crystal; symmetry; system; functional; mean outward displacement of first-shell atoms from the defect site [Å]; largest displacement of a host atom [Å]
FrNaH2; P4/nmm; neutral H vacancy (4-fold site), 32-atom cell; r²SCAN; 0.076; 0.077